Computed values

Calculations on a (101̄0)-oriented slab of scandium aluminum nitride (Sc₂AlN₃) (~8 Å thick ({211} of the parent cubic lattice), outermost Sc replaced by Lu) with DFT-PBEsol yield an E_vac − E_CBM of 2.8 eV.
With MACE-MPA-0 (machine-learned potential), we obtain for Hg₃Cd₂SeTe₄(100) surface (space group Imm2) (d_slab = 6.8 Å) a specific surface energy of 0.1 J/m^2.
Calculations on a (0001)-oriented slab of In-Al compound InAl₃ (with a thickness of about 8 Å) with MS2 yield a work function of 3.9 eV.
With r2SCAN+D3(BJ), we obtain for a neutral Te-on-Se antisite (Te(Se)) (site 3 of 3) in Ga₂In₂Se₃Te (space group R3m) (32-atom supercell, referenced to the pure elements) an E_form of 0.4 eV.
With hybrid DFT (HSE06), we obtain for a sheet of WMoO6 (space group Amm2) (2 layers) (remark: doubtful) an E_vac − E_CBM of 9.6 eV.
Calculations on a (010)-oriented surface of lutetium yttrium nitride (Lu₂YN₃) (space group Immm) (d_slab = 4.8 Å) with hybrid DFT (HSE06) yield an E_vac − E_CBM of 1.8 eV.
Calculations on IrRuGeSi(110) surface (space group P4mm) (d_slab = 10.3 Å) with DFT-PBEsol yield a specific surface energy of 1.4 J/m^2.
Calculations on a freestanding sheet of CrTiBr₂Cl₄ with DFT-PBE yield a magnetization M of 0.5 μB per atom.